Calculated properties

crystal; space group; system; method; remark; result
HF₂⁻ attack on a Si(OSiH₃)F₂-OSiH₃ cluster representing SiO₂ with Si–O bond rupture in aqueous medium; -; no additional explicit waters, 1 M etchant, associative alternative to the lowest path found; DLPNO-CCSD(T)/CBS//B3LYP-D4 plus ωB97M-V/SMD solvation; "this method missed its lab check; rough, as a constrained structure stands in for a saddle; with so few waters the barrier may be far off"; Gibbs energy barrier at 25 °C (largest rise from the reactants or any minimum reached first) 68.3 kJ/mol
the gas-phase abstraction SiCl(CH3)3 + Br → SiCl(CH2)(CH3)2 + HBr; -; -; r2SCAN-D4//ωB97X-D3(BJ); "the same calculation in ωB97M-V missed its lab check on activation energies; the saddle lies below the separated products; a lower saddle may exist"; activation enthalpy at 298 K (from separated reactants, doublet path) 25.3 kJ/mol
HfO2; Pca21; F on O's site next to N on O's site, charge -1, spin 1/2, on the O site with 3 Hf at a mean 2.10 Å and the O site with 4 Hf at a mean 2.18 Å, about C1 symmetry, nucleus: N with 4 Hf at 2.09 to 2.20 Å, part of the defect, 4.64 Å from the atom with the most spin; PBEsol on HSE06 geometries; "this charge is never the stable one; the electron may be partly the host's own"; "isotropic ¹⁴N hyperfine coupling a -0.04 MHz; axial ¹⁴N hyperfine coupling b (A∥ = a + 2b) 0.03 MHz; quadrupole coupling eQVzz/h of ¹⁴N 0.65 MHz; net spin on the atom (in its Voronoi cell) 0.000 electrons"
amorphous indium gallium oxide with an atomic In:Ga ratio of 1:1; -; "O atom (bonded to 4 In; 2.23 Å from the defect) at interstitial H (charge -1; as H on metal; nearest metals Ga at 1.5 Å, In at 2.0 Å, In at 2.8 Å, Ga at 3.1 Å and In at 3.5 Å)"; LAK on r2SCAN geometries; "such values missed their lab check; a learned potential made the glass; usually not the lowest form at this charge"; quadrupole coupling C_Q of ¹⁷O 1.90 MHz
gallium nitride (GaN); -; complex formed by Mg replacing Ga and Be replacing Ga, charge -1, spin 1/2, about C1 symmetry, nucleus: N with 1 Be at 1.83 Å, 2 Ga at 1.96 to 1.97 Å and 1 Mg at 2.21 Å, with the most spin; hybrid DFT (HSE06); -; "isotropic ¹⁴N hyperfine coupling a 22.2 MHz; axial ¹⁴N hyperfine coupling b (A∥ = a + 2b) 32.3 MHz; quadrupole coupling eQVzz/h of ¹⁴N 4.38 MHz; field-gradient asymmetry η 0.27; net spin on the atom (in its Voronoi cell) 0.693 electrons; net s spin on the atom (in its PAW sphere) 0.017 electrons"
tantalum carbide (TaC); No. 225; freestanding 1.11 nm (110) film, 7-layer slab at 300 K, current in the [001] direction; DFT (r2SCAN); not checked against measurements; "ballistic conductance per width 10.4 G₀/nm; ballistic conductance per cross-sectional area 0.731 ×10¹⁵ S/m²; ratio to the bulk's ballistic conductance per area 0.777; ratio to the bulk's conductivity (at the same constant relaxation time) 0.484"
bare Ru(0001); -; "band of the C-H stretch of CH2 bonded to three Ru (the higher in wavenumber of 2 such; one mode per cell) at the reacting site after the step Me* → CH2* + H* (earlier: Me is adsorbed alone), 1.0 nm² cell"; r2SCAN+rVV10; "not checked against measurements; the product may have lower forms"; infrared intensity (per cell, field normal to the surface) 1.0 km/mol
amorphous indium zinc oxide with an atomic In:Zn ratio of 1:3; -; "Zn atom (bonded to 3 O; to 4 O without the defect; 2.35 Å from the defect) at an O vacancy (charge +2; the missing O was bonded to 1 In and 3 Zn; nearest metals Zn at 2.3 Å, Zn at 2.3 Å, Zn at 2.5 Å, In at 2.5 Å and Zn at 3.1 Å)"; HSE06 on r2SCAN geometries; "such values missed their lab check; a learned potential made the glass; includes a lasting rearrangement of the glass"; quadrupole coupling C_Q of ⁶⁷Zn 50.4 MHz
Si; -; complex formed by Bi at a substitutional site and Bi at a substitutional site, N↑ − N↓ equivalent to 0 μB at q = +2 and 1 μB at q = +1; HISS + one-dimensional multiphonon theory with HSE06 coupling; "one charge is never the lowest (negative U); the pair isn't bound at some charges; from an extrapolated curve; other routes probably dominate; such values missed their lab check badly, and real capture can be far faster"; direct multiphonon capture cross-section at 300 K (electron capture at charge +2) 1.2e-23 cm²
OH-covered bixbyite In₂O₃(111), bridging OH site density 3.4 per nm²; -; "reaction O-InMe2* + O3 → O-InMe(OOOMe)* (oxidant's insertion; following O-H* + InMe3 → O-InMe2* + CH4; the grafted In is bonded to one O and one OH of the surface), lateral cell area of 1.78 nm²"; transition-state theory on ωB97M-V//r2SCAN+rVV10; "not checked against measurements; a barrierless path may exist; one determinant describes ozone poorly; the saddle may be that of another motion; the surface has already gained unpaired spins"; "log10 of the rate constant of crossing the barrier in s⁻¹ (from the adsorbed state, 100 °C) 10.7; log10 of the rate constant of crossing the barrier in s⁻¹ (from the adsorbed state, 200 °C) 11.1; log10 of the rate constant of crossing the barrier in s⁻¹ (from the adsorbed state, 300 °C) 11.4; log10 of the rate constant of crossing the barrier in s⁻¹ (from the adsorbed state, 400 °C) 11.5"
aluminum fluoride (AlF₃); -; Al PKA, 176-atom α-AlF₃ supercell at 0 K, 6-fold F-coordinated recoil atom, v ∥ [-0.28 1 -0.72 -0.28], 24° to the nearest bond, b = 0.8 Å for the F atom 1.6 Å ahead, one trajectory, T_recoil = 74 eV; PBEsol on r2SCAN geometries; not checked against measurements; potential energy over the perfect crystal's (at the trajectory's highest frame) 44.69 eV
a free-standing (100) film of 6 cation layers cut from polar orthorhombic (Pca21) Hf0.5Zr0.5O2; -; polar axis c, Hf and Zr in alternate planes, 1×2 cell, bare, doped with 1 La for Hf and 1 F for O per 51 Å² cell, dopants in the middle layers; PBEsol on r2SCAN+rVV10 geometries; "not checked against measurements; its sign can depend on which middle layer the dopants took"; change on doping in the vacuum-level step (face with the higher vacuum level before doping minus face with the lower vacuum level before doping) -0.31 eV
O-covered buckled-dimer Si₀.₅Ge₀.₅(100)-p(2×2) (1.6 O per nm², starting from the bare surface); -; reaction O(g) → O(surface), A = 1.23 nm² per surface cell; RPBE//r2SCAN+rVV10; "r2SCAN+rVV10 missed its lab check on metals; a rebuilt layer, which a real surface needn't reach; one random arrangement of the alloy"; mean reaction energy (from zero up to this coverage) -6.07 eV
amorphous In-Ga-Zn oxide (In:Ga:Zn = 3:1:1); -; "O atom (bonded to 3 In and 1 Zn; 2.67 Å from the defect) at an O vacancy (charge 0; the missing O was bonded to 3 In and 1 Zn; nearest metals In at 1.8 Å, In at 2.1 Å, Zn at 2.4 Å, In at 2.4 Å and Ga at 2.9 Å)"; DFT (r2SCAN); "such values missed their lab check; a learned potential made the glass"; "quadrupole coupling C_Q of ¹⁷O 1.68 MHz; field-gradient asymmetry η 0.32"
Sc adatom on free-standing monolayer 2H-MoSe₂; -; -; dielectric-dependent range-separated hybrid r2SCAN; -; "most stable charge with Fermi level in mid gap 1 e; highest stable charge 2 e; lowest stable charge -1 e"
Al(Me-amd)(CH₃) adsorbed on Al/Ru-terminated RuAl(110); -; Me-amd: N,N'-dimethylacetamidinate; rev-vdW-DF2; -; "shortest bond from adsorbate Al to surface Ru 2.51 Å; shortest bond from adsorbate Al to surface Al 3.01 Å; shortest bond from adsorbate N to surface Ru 2.30 Å; longest Al-C bond length within the adsorbate 2.43 Å; longest Al-N bond length within the adsorbate 2.03 Å; longest C-N bond length within the adsorbate 1.47 Å"
ZrF₄(100) in the β phase; -; ligand transfer F* + CH3COOH → CH3COO* + HF, which hands CH3COO to a top Zr atom (originally bonded to 6 F), A = 1.54 nm² per surface cell; transition-state theory on rev-vdW-DF2//r2SCAN+rVV10; "r2SCAN+rVV10 missed its lab check on barriers; a lower path may exist; the products lie above the transition state"; "log10 of the rate of crossing the barrier in s⁻¹ (from the gas at 1 Torr, per free site, 350 °C) 1.5; log10 of the rate constant of crossing the barrier in s⁻¹ (from the adsorbed state, 150 °C) -1.4; log10 of the rate constant of crossing the barrier in s⁻¹ (from the adsorbed state, 250 °C) 1.3; log10 of the rate constant of crossing the barrier in s⁻¹ (from the adsorbed state, 350 °C) 3.1"
the transition state of the gas-phase abstraction Rh(Me-amd)(CO)2 + F → Rh(CH3NC(CH3)NCH2)(CO)2 + HF; -; "doublet path; Me-amd: N,N'-dimethylacetamidinate"; ωB97X-D3(BJ); -; "C-H distance (breaking bond) 1.22 Å; C-H Mayer bond order (breaking bond) 0.70; F-H distance (forming bond) 1.41 Å; F-H Mayer bond order (forming bond) 0.26"
gas-phase dissociation SePhCl⁻ → SeCl + Ph⁻; -; -; ωB97M-V//ωB97X-D3(BJ); not checked against measurements; dissociation energy at 0 K 3.67 eV
tetragonal (P42/nmc) Hf0.5Zr0.5O2 with Ba on 6.25% of the cation sites and compensating vacancies on 3.12% of the O sites; -; clamped to the polar phase's (111) plane at 0% biaxial strain, in its own lowest orientation, one quasi-random Hf15Zr15Ba2O62 cell; DFT (LDA); "not checked against measurements; the tetragonal cell is distorted, and is tetragonal only on average"; mean optical permittivity 5.26
Ni3Si; Pm-3m; Zn migration by the vacancy mechanism, on Ni's site, paired with a vacancy of Ni, rich limits set by the pure elements or spontaneous vacancies, ignoring other compounds; DFT (r2SCAN); "this method missed its lab check; an upper bound; diffusion in real samples may be far faster"; "activation energy of diffusion with equilibrium vacancies (Ni-rich) 2.53 eV; activation energy of diffusion with equilibrium vacancies (Si-rich) 1.95 eV"
Os; No. 194; freestanding 0.65 nm (0001) film, 3-atomic-layer slab, ordered O adsorption on the top side at a coverage of 7.7 × 10¹⁴ atoms/cm²; RPBE on rescaled r2SCAN geometries; not checked against measurements; adsorption energy per O atom (against ½ O2, negative if bound, without zero-point energy) -2.05 eV
clean (111) surface of Cu₂O; -; "C atom (in C8H21N2Si; bonded to 3 H and C; one of 5 alike) of reacted SiH2(NHtBu)2 (split into C8H21N2Si (on Cu and O) and OH (with O from the slab, with no bond to the surface)), adsorbate coverage of 0.81 per nm²"; r2SCAN ΔSCF on r2SCAN+rVV10 geometries; "its lab check passed, but had no case like this; another termination may be more stable; the surface is metastable, as it has a lower form; includes a rearrangement of the slab; other products may be lower"; core-level C 1s binding energy (from the vacuum level of the adsorbate-free surface, calibrated to one measured line) 289.76 eV
a-SiO₂/a-InGaZnO₄ stack; -; "C on O's site with added H (charge +5; 5.2 Å into the amorphous InGaZnO4 from the interface; nearest its centre are C at 1.3 Å, H at 1.3 Å and O at 1.5 Å) in a stack"; PBEsol on HSE06 geometries; "atoms' shifts narrowly missed their lab check; one small model of the interface; includes a wider rearrangement of the stack; an unsure alignment; atoms move off their sites"; "initial-state O 1s binding-energy shift caused by the defect (one atom 1.5 Å from the defect's centre) 0.76 eV; initial-state O 1s binding-energy shift caused by the defect (one atom 1.7 Å from the defect's centre, the lower in value of 2 sorts there) 1.54 eV; initial-state O 1s binding-energy shift caused by the defect (one atom 1.7 Å from the defect's centre, the higher in value of 2 sorts there) 1.61 eV; initial-state In 3d binding-energy shift caused by the defect (one atom 2.5 Å from the defect's centre) 0.80 eV; initial-state O 1s binding-energy shift caused by the defect (one atom 2.6 Å from the defect's centre) -0.33 eV; initial-state Zn 2p binding-energy shift caused by the defect (one atom 2.8 Å from the defect's centre) -0.11 eV"
zircon-type ZrSiO₄; -; Li replacing Zr; r2SCAN with HSE06 band edges + a polaron self-interaction correction; "an unsure finite-size correction; a charge may not be stable"; "zero phonon line (electron capture at charge -2) 4.46 eV; relaxation energy (electron capture at charge -2) 1.25 eV; mean phonon energy (electron capture at charge -2) 81 meV; lower bound on the Huang Rhys factor (electron capture at charge -2) 15.4; classical barrier to nonradiative capture (electron capture at charge -2) 2.05 eV; emission width at 300 K (electron capture at charge -2) 0.78 eV"
amorphous In-Ga-Zn-O (In:Ga:Zn = 1:1:4); -; O atom (bonded to 1 In, 1 Ga and 1 Zn at 1.85 to 2.11 Å), defect-free quenched configuration #5; HSE06 on r2SCAN geometries; "such values missed their lab check; a learned potential made the glass"; quadrupole coupling C_Q of ¹⁷O 5.01 MHz
bimolecular gas-phase exchange SiH₂I₂ + SnCl₄ → SiHClI₂ + SnHCl₃; -; -; PW6B95-D3(BJ)//ωB97X-D3(BJ); not checked against measurements; reaction enthalpy at 298 K -19.3 kJ/mol
molybdenum phosphide (MoP); No. 187; WC prototype, [0001] tensile loading, all other stresses zero; DFT (r2SCAN); -; "lowest phonon frequency (over a small supercell's wavevectors without the translations, negative if imaginary, at 12.5% tensile strain) 2.95 THz; lowest phonon frequency (over a small supercell's wavevectors without the translations, negative if imaginary, at 15% tensile strain) 0.91 THz"
indium aluminum arsenide (InAl₃As₄); No. 215; I replacing As, ordered alloy; DD-RSH-CAM; -; "transition level above valence band (+2/0) 1.74 eV; transition level below conduction band (+2/0) 0.52 eV"
normal Si-N bond in the near-interface region of the Si₃N₄/Si(001) stack; -; 1.7 Å into the amorphous Si3N4 from interface 2, total charge 0, reaction: among the atoms of Si-N + H2, a step that breaks H-H and forms Si-H and N-H; HSE06 + transition-state theory with a kT/h prefactor; "one path at one site in one model; a more direct path may be much lower; not checked against measurements"; "log10 of the zero-point-corrected forward rate per second (at 125 °C) -17.9; log10 of the zero-point-corrected forward rate per second (at 400 °C) -5.1; log10 of the zero-point-corrected reverse rate per second (at 125 °C) -0.4; log10 of the zero-point-corrected reverse rate per second (at 400 °C) 5.2"
non-crystalline SiO₂ with Si-CH₃ groups at 4.1 per nm²; -; one impact of a neutral 15 eV Ar atom, incidence along the normal, b = 1.28 Å to H at height 1.7 Å above the top and b = 1.40 Å to C at height 0.8 Å above the top, aimed 0.1 Å from the highest Si atom, slab at 0 K, depths referenced to the host's highest atom, positive below, negative above; r2SCAN molecular dynamics; "one trajectory, not a mean; a learned potential made the glass"; "depth of the projectile (at 46.3 fs) -1.18 Å; depth of the projectile (at 68.8 fs) -1.32 Å; depth of the projectile (at 86.8 fs) -1.83 Å; depth of the projectile (at 104.5 fs) -2.35 Å; depth of the projectile (at 139 fs) -3.37 Å; depth of the projectile (at 155.5 fs) -3.87 Å"
initially adsorbate-free Cu(110) slab with Cl added at an areal density of 11.2 nm⁻²; -; recoil ejection of Cu from the surface, kick along the outward normal to the Cu atom, which has 3 Cu-Cu and 3 Cu-Cl bonds to the surface and lies 0.84 Å below the highest atom, 0.72 nm² cell at 0 K, one trajectory after a recoil of 4.862 eV, the departing fragment being the kicked atoms with any ligands that hung on them, less any that have broken away; r2SCAN molecular dynamics; -; "kinetic energy of the departing fragment along the normal (at 155.77 fs) 0.91 eV; kinetic energy of the departing fragment along the normal (at 200.43 fs) 0.07 eV; kinetic energy of the departing fragment along the normal (at 262.94 fs) 0.25 eV"